DFT results

When N on Te's site in Cu2In2TeS3 in C2 is calculated with r2SCAN with HSE06 band edges, the E(0/-1) - E_VBM is 0.04 eV and the E_CBM - E(0/-1) is 1.00 eV.
When a fluorine substitutional on oxygen in tri-alpha-PbO2-type zinc tantalate (site 8d at 0.22 0.46 0.57) is calculated with r2SCAN with HSE06 band edges, the E(+1/0) - E_VBM is 4.63 eV and the E_CBM - E(+1/0) is 0.02 eV.